When Ti substituting for Cu at the Σ5 (210)[001] symmetric tilt grain boundary in fcc Cu (one Ti atom per 0.14 nm² of boundary, pulled along its normal at 0 K with the lateral lattice held, 30-site bicrystal 3.6 Å across at its narrowest with boundaries 12 Å apart) is calculated with PBEsol (remark: not checked against measurements; a rearranged structure's, as its atoms slid first; usually a few % past an instability), the ideal tensile strength σ_max (peak normal stress) is 18.9 GPa.

When the (10-15)/[1-210] symmetric tilt GB in hcp Ru (pulled along its normal at 0 K with the lateral lattice held, 60-site bicrystal 2.7 Å across at its narrowest with boundaries 12 Å apart, 450 eV cutoff) is calculated with r²SCAN (remark: not checked against measurements; usually a few % past an instability), the ideal tensile strength σ_max (peak normal stress) is 29.3 GPa.

We ran RPBE on cubic Ni (Fm-3m) (in tension along [100], other stresses relaxed) (remark: the same calculation in PBEsol missed its lab check; in PBEsol an instability sets in before the peak) and found that its ideal tensile strength σ_ideal at the first Cauchy stress maximum is 32.7 GPa.

When trigonal Al3Pd2 (P-3m1) (D513 structure, in tension along [2-1-10], other stresses relaxed) is calculated with PBEsol (remark: the same calculation in r2SCAN missed its lab check; in r2SCAN an instability sets in before the peak), the ideal tensile strength σ_ideal at the first Cauchy stress maximum is 20.8 GPa.

We ran PBEsol on tetragonal O2Si (P4_2/mnm) (rutile-type structure, in tension along [110], other stresses relaxed) (remark: the same calculation in r2SCAN missed its lab check; in r2SCAN an instability sets in before the peak) and found that its ideal tensile strength σ_ideal at the first Cauchy stress maximum is 34.5 GPa.

We ran HSE06 on r²SCAN geometries on cubic AlAs (F-43m) (in tension along [221], other stresses relaxed) (remark: the same calculation in r2SCAN missed its lab check) and found that its theoretical tensile strength (estimated at the strain of the r2SCAN stress peak) is 15.2 GPa.

When cubic CHf (Fm-3m) (in tension along [100], other stresses relaxed) is calculated with r²SCAN (remark: this method missed its lab check; in r2SCAN an instability sets in before the peak), the ideal tensile strength σ_ideal at the first Cauchy stress maximum is 34.2 GPa and the theoretical strength as a fraction of the modulus of elasticity E is 0.069.

We ran PBEsol on interstitial B at the Σ9 (221)[1-10] symmetric tilt grain boundary in CsCl-type NiAl (one B atom per 0.25 nm² of boundary, pulled along its normal at 0 K with the lateral lattice held, 56-site bicrystal 4.0 Å across at its narrowest with boundaries 14 Å apart) (remark: not checked against measurements; a lower structure of the boundary may exist; a rearranged structure's, as it gave way in part first, so it may depend much on the loading steps; usually a few % past an instability) and found that its ideal tensile strength σ_max (peak normal stress) is 19.4 GPa.